Within rev-vdW-DF2, the reaction SiH3* → SiH2* + H* on Co/Si-terminated CoSi2(110) (remark: not checked against measurements) is found to have a reaction energy (each species adsorbed separately) of 0.03 eV.